Calculated properties

HSE06 predicts that an As atom (bonded to 4 Al at 2.46 Å; 7.8 Å into the AlAs from the interface) in a stack of commensurately strained AlAs on (001) GaAs (remark: one small model of the interface) has an As IAO charge (ground state) of -0.33 e.

one-shot HSE06 on r2SCAN+rVV10 orbitals and geometries predicts that a Pbcn HfO2 (111) slab in vacuum (5 cation layers) (top and bottom surfaces each with 2 H2O added per 48 Å², Miller indices of the 4.9 × 5.7 × 5.2 Å cell) (remark: this method missed its lab check; sensitive to the arrangement of H; the k-mesh can miss a band edge) has an ionization energy (IE) from the bulk VBM to the mean vacuum level of the two faces of 8.50 eV.

r²SCAN predicts that vacant O site near the boundary between non-crystalline Al2O3 and non-crystalline SiO2 (at a depth of 0.1 Å in amorphous SiO2 from interface 2, with 1 Al and 1 Si nearest neighbors) (remark: one site in one model; a metastable level in HSE06; a nearby site is lower; a lower state of another sort isn't counted; includes a wider rearrangement of the stack; not converged with the cell's size; the same calculation in HSE06 missed its lab check) has a defect level (+2/+1) above EV of a-Al2O3 of 1.15 eV.

r²SCAN gives a Ga atom (bonded to 5 O; 3.49 Å from the defect) at an O vacancy holding one H (charge -1; as H on metal; the missing O was bonded to 3 Ga; nearest metals Ga at 1.6 Å, Ga at 1.6 Å, Ga at 2.1 Å, Ga at 3.3 Å and Ga at 3.4 Å) in amorphous Ga2O3 (remark: not checked against measurements; a learned potential made the glass; metals trap two of the electrons, and in HSE06 such forms are almost never as stable as charge +1; without the cell's charged background, about 0.2 eV higher per unit of positive charge; with the core hole its sign may differ) a Ga 1s binding energy shift without final-state effects, relative to the Ga average in the defect-free film of -0.22 eV and a Ga 1s binding energy shift without final-state effects, relative to the same atom in the absence of the defect of 0.01 eV.

r2SCAN+rVV10 predicts that S at the Sb position in GaSb has a QTAIM charge of the S atom with the defect in the +1 charge state of -0.92 e and a QTAIM charge of the S atom with the defect in the 0 charge state of -0.91 e.

RPBE//rev-vdW-DF2 gives the reaction CH3CHCH2* → CH3CHCH* + H* on Al/Ni-terminated NiAl(110) (remark: the reactant is unbound in this method, so this means little) a barrier height from the adsorbed reactant to the transition state of 0.94 eV.

RPBE//rev-vdW-DF2 gives CCHCCHCHCC(ads) → CHCCHCHCC(ads) + C(ads) on Ru(10-11) a barrier height from the adsorbed reactant to the transition state of 0.97 eV.

TASK gives H interstitial near the amorphous HfO2/amorphous InGaZnO4 interface (host a-HfO2, depth from interface 1: 1.7 Å, bonded neighbors: 1 O at q = +1, 1 O at q = -1) (remark: one site in one model; one charge is only metastable; the H stays a proton, with its electrons on the stack's own atoms; the same calculation in HSE06 missed its lab check) a defect level (+1/-1) above EV of a-InGaZnO4 of 2.78 eV.

ωB97M-V//r2SCAN+rVV10 gives the reaction SiH2Cl2(g) + H* → SiH2Cl* + HCl(g) (exchange with a surface group; the two bonds swap partners) at a surface Ge atom on H-covered Ge(111) (1.25 nm² cell) (remark: not checked against measurements) an adsorption energy of the reactant before it reacts (negative values mean binding) of -0.28 eV, a reaction energy ΔE, separated reactants → separated products of 0.50 eV, a reaction energy excluding product desorption (separated reactants to adsorbed products) of 0.28 eV and a desorption energy of the gas-phase product of 0.21 eV.

r²SCAN gives an In atom (bonded to 5 O; to 6 O without the defect; 2.45 Å from the defect) at an O vacancy holding two H (charge +2; as one H on metal and a hydroxyl; the missing O was bonded to 2 In and 2 Zn; nearest metals Zn at 1.8 Å, In at 2.1 Å, In at 2.4 Å, Zn at 3.0 Å and Ga at 3.4 Å) in amorphous InGaZnO_x (In/Ga/Zn molar ratio 1/1/2) (remark: not checked against measurements; a learned potential made the glass; without the cell's charged background, about 0.2 eV higher per unit of positive charge; with the core hole its sign may differ) an In 1s binding energy shift without final-state effects, relative to the In average in the defect-free film of 0.79 eV and an In 1s binding energy shift without final-state effects, relative to the same atom in the absence of the defect of 0.39 eV.

transition-state theory on rev-vdW-DF2//r2SCAN+rVV10 predicts that the reaction [C4H12NSi]* + Ru(PhEt)(Et-chd) → [C4H12NSi]Ru(PhEt)* + Et-chd (Ru(PhEt)(Et-chd) = (1-ethyl-1,4-cyclohexadiene)(ethylbenzene)ruthenium) at a full inhibitor layer of bis(dimethylamino)dimethylsilane (bound by SiMe2(NMe2)2 + H* → SiC4H12N* + C2H7N; 2.1 per nm²), less one molecule per cell, on a-SiO2 with an OH site density of 4.1 sites/nm² (1.45 nm² surface unit cell, gas-phase pressure of 10 Pa) (remark: not checked against measurements; a spectator ligand has slipped on or left its metal; from a constrained structure, not a true saddle; one patch of a glass that a learned potential made; the reference layer relaxed to a lower form; the slab has a lower form; the true top may be higher; with estimated vibrations) has a log₁₀ of the net reaction rate per surface site (s⁻¹) at 150 °C, side reactions ignored of -35.4, a log₁₀ of the net reaction rate per surface site (s⁻¹) at 250 °C, side reactions ignored of -29.1 and a log₁₀ of the net reaction rate per surface site (s⁻¹) at 350 °C, side reactions ignored of -24.7.

r2SCAN + T-matrix and Boltzmann transport gives substitutional Ir in diamond (C) (charge state +1, free-carrier scattering neglected, defect concentration 1 × 10²⁰ cm⁻³, T = 300 K, RTA) (remark: this method missed its lab check on dopants that give free carriers) a cut-off frequency below which phonon modes account for 50% of the lattice heat conduction of 14 THz and a phonon mean-free-path threshold below which 50% of heat conduction occurs of 140 nm.

PBE0-D3(BJ)//ωB97X-D3(BJ) gives the gas-phase dissociation BCl2(acac) → BCl(acac) + Cl (acac: acetylacetonato) (remark: not checked against measurements) a D_0 of 3.27 eV.

r²SCAN gives an In atom (bonded to 5 O; 2.86 Å from the defect) at interstitial H (charge -1; as H on metal; nearest metals Zn at 1.6 Å, Zn at 1.7 Å, Ga at 2.7 Å, In at 2.9 Å and In at 3.3 Å) in a-InGaZnO4 obtained at a quenching rate of 3 K ps⁻¹ (remark: not checked against measurements; a learned potential made the glass; usually not the lowest form at this charge; without the cell's charged background, about 0.2 eV higher per unit of positive charge; with the core hole its sign may differ) an In 1s binding energy shift without final-state effects, relative to the In average in the defect-free film of -0.17 eV and an In 1s binding energy shift without final-state effects, relative to the same atom in the absence of the defect of -0.15 eV.

ωB97M-V//PBE0-D3(BJ) gives the gas-phase reaction NbI5 → NbI4 + I (remark: not checked against measurements; unsure, as CCSD(T) disagrees) a ΔrH(298 K) of 93.7 kJ mol⁻¹.

HSE06 + Boltzmann transport with a constant mean free path gives YPdIn (P-62m) (r2SCAN structure) (remark: not checked against measurements) a [ρ(B) − ρ(0)]/ρ(0) (orbital, B ⊥ J, mean of three axes, Bλ = 100 T nm) of 3.0 %, a [ρ(B) − ρ(0)]/ρ(0) (orbital, B ⊥ J, mean of three axes, Bλ = 1000 T nm) of 59 %, a longitudinal orbital MR (three-axis average, field × mean free path = 100 T nm) of 1.3 % and a longitudinal orbital MR (three-axis average, field × mean free path = 1000 T nm) of 19 %.

r2SCAN+rVV10 predicts that the Sr3Ti2O7 member of the Ruddlesden-Popper homologous series ((001) epitaxial film at a biaxial misfit strain of +0.5%, I4/mmm phase) (remark: not checked against measurements) has an effective coordination number (ECN) of titanium of 6, a greatest distance of any Ti atom from its ideal site of 0.04 angstrom and a greatest distance of any O atom from its ideal site of 0.05 angstrom.

PBEsol gives random substitution of rhodium by fluorine in RhAl (#221) (2.8 defects per 100 lattice sites, i.e. 6% of the Rh sublattice) (remark: many defects may have changed form on relaxing) an electronic density of states at the Fermi energy, N(EF) of 0.20 states/(eV atom).

PBE0-D3(BJ)//ωB97X-D3(BJ) predicts that the gas-phase dissociative ionization e⁻ + Ru(CO)4(PMe3) → Ru(CO)3(PMe3)⁺ + CO + 2 e⁻ (remark: not checked against measurements) has a 0 K thermochemical threshold energy of 8.10 eV.

scalar-relativistic PBE0 gives an isolated pair of neutral Si and Kr atoms (lowest electronic state found, classical scattering by the repulsive part of the potential, by centre-of-mass energy) (remark: not checked against measurements) a momentum-transport cross section for collisions at 100 eV of 3.90 Å², a momentum-transport cross section for collisions at 300 eV of 2.15 Å², a momentum-transport cross section for collisions at 1000 eV of 1.04 Å² and a momentum-transport cross section for collisions at 3000 eV of 0.479 Å².

PBEsol gives a defect pair of As at the N position and a N vacancy defect in GaN (at the energy minimum of the migration path) (remark: a rival form or path lies close; not checked against measurements) a V_rel (q = +1, EF = VBM) of 15.3 Å^3 and a defect relaxation volume in charge state +1 at EF = E_CBM of 20.9 Å^3.

HSE06 predicts that AuIn2 (Fm-3m) (r2SCAN structure) has a ρ₀λ figure of merit in the constant-mean-free-path approximation of 11.0 ×10⁻¹⁶ Ω m².

r2SCAN+rVV10 gives a surface Al atom (bonded to 9 Al, and to S of the adsorbate; 0.2 Å above the adsorbate-free surface's top heavy atom) beside intact adsorbed EtSH on bare (111)-oriented aluminum surface (coverage 0.91 × 10¹⁴ cm⁻²) a min. Al-Al bond distance of 2.82 angstrom, an upper end of the Al–Al bond-length range of 2.96 angstrom and a d(Al–S_ads) of 2.61 angstrom.

transition-state theory on r2SCAN+rVV10 predicts that the reaction Zr-O + NH3 → Zr-NH2 + H-O of one molecule with one Zr-O bond in amorphous ZrO2 (at one 2.02 Å bond picked as typical, with the attacked Zr bonded to 7 O, and the leaving O to 3 Zr at angles of 107° and 145° to the bond) (remark: not checked against measurements; a learned potential made the glass; other bonds change too; the search is unsure in glasses with a metal; rough, as the saddle's unstable mode wasn't resolved; the attacked bond doesn't fully break; no tunnelling or back reaction) has a base-10 logarithm of the per-bond reaction rate in s⁻¹ under equilibrium with the gas phase (p = 1 bar, T = 400 °C) of -18.1 and a base-10 logarithm of the per-bond reaction rate in s⁻¹ under equilibrium with the gas phase (p = 1 bar, T = 900 °C) of -8.6.